First-principles data

At the HISS level, Si dangling bond back-bonded to two Si and one O near the HfSiO₄/Si(001) interface (0.7 Å into the Si from interface 1, the upper (001) face of Si against HfSiO4, total charge +1, reaction: Si-H + H on an anion → bare Si + H2) (remark: one path at one site in one model; the reactants have a lower arrangement; the same calculation in HSE06 missed its lab check) shows an E_IS − [E(DB⁰) + E(H₂, gas) + E(h⁺ at Si VBM)] of -1.06 eV.